DFT results

Zr$_{6}$N$_{6}$Te$_{2}$S [P$\bar{3}$1m, #162] was studied in DFT-r2SCAN (remark: doubtful: the cell and its end members may not have kept one structure), where its energy of mixing from Zr2N2Te and Zr2N2S in the P-3m1 structure equals 38.72 meV/atom.